{"formula": "La₂Sb", "sg": "P4/nmm", "case": "(101) surface plane, 4.1 Å film", "xc": "DFT-PBEsol", "electronic DOS in a window of about ±0.2 eV centered on the Fermi energy [states/eV per atom]": 1.208}
{"formula": "Mg₆InAl", "sg": "P4/mmm", "xc": "hybrid DFT (HSE06)", "electronic DOS in a window of about ±0.4 eV centered on the Fermi energy [states/eV per atom]": 0.367}
{"formula": "Fe8Zn", "sg": "I4/mmm", "case": "neutral B interstitial, 27-atom cell", "xc": "hybrid DFT (HSE06)", "remark": "doubtful", "total spin moment m_s of the cell [μB]": 64.58}
{"formula": "CrIrGa2", "sg": "Fm-3m", "xc": "DFT (r2SCAN)", "electronic DOS in a window of about ±0.2 eV centered on the Fermi energy [states/eV per atom]": 0.404, "mean Fermi velocity ⟨v_F⟩ [10⁵ m/s]": 3.767, "spin polarization ratio near the Fermi energy [%]": 67.84, "largest on-site spin moment [μB]": 3.400}